First-principles data

ordered CaMgSi0.5Ge0.5 in Pmc21 by MACE-MPA-0 (machine-learned potential) => Voigt–Reuss–Hill shear modulus 36.10 GPa, modulus of elasticity (Hill average) 87.46 GPa, Poisson's ratio ν_H in the Hill approximation 0.211, polycrystalline P-wave velocity 5.994 km/s, aggregate shear-wave velocity V_S 3.626 km/s, Debye temperature from elastic constants 418.8 K
YCoNi3Sn in P2/m by HSE (remark: doubtful: a missing or small moment may come from starting with too little spin, or none) => ΔH_f -0.2 eV atom⁻¹